Crystal  Symmetry  Case  Theory  Remark  Result
zinc-blende Si0.5Ge0.5  -  H–Sn defect pair (H(i)–Sn(Ge)), an ordered alloy, charge 0, spin 1/2, about C3v symmetry, nucleus: Si with 3 Ge at 2.39 to 2.40 Å and 1 Sn at 2.55 Å, 2.55 Å from the atom with the most spin, mean of 3 alike  HSE06  this charge is never the stable one; sensitive to the k-mesh  net spin within the atom's Voronoi cell 0.033 electrons; l = 0 projected spin population in the atom's PAW sphere 0.001 electrons; p contribution to the site's PAW-sphere spin magnetisation 0.009 electrons; d-orbital spin population in the atom's PAW sphere 0.002 electrons
GaP  -  vacancy–Si defect pair (Vac(P)–Si(Ga)), charge -1, spin 1/2, about C1 symmetry, nucleus: P with 4 Ga at 2.35 to 2.39 Å, 2.39 Å from the atom with the most spin  PBEsol on HSE06 geometries  a lower, rearranged state exists  net spin within the atom's Voronoi cell 0.058 electrons
monoclinic HfO2  P21/c  C on O's site next to Lu on Hf's site, charge +2, spin 1/2, on the O site with 3 Hf at a mean 2.08 Å, about C1 symmetry, nucleus: Hf with 6 O at 2.06 to 2.22 Å and 1 C at 2.30 Å, 2.3 Å from the atom with the most spin  HSE06  -  net spin within the atom's Voronoi cell 0.097 electrons; l = 0 projected spin population in the atom's PAW sphere 0.001 electrons; p contribution to the site's PAW-sphere spin magnetisation 0.006 electrons; d-orbital spin population in the atom's PAW sphere 0.082 electrons
3C-SiC  F-43m  Pt on Si's site, 3C polytype, charge 0, spin 1, about Cs symmetry, nucleus: Pt with 4 C at 2.04 to 2.05 Å, part of the defect and with the most spin  PBEsol on HSE06 geometries  the ground state is unsure  net spin within the atom's Voronoi cell 0.418 electrons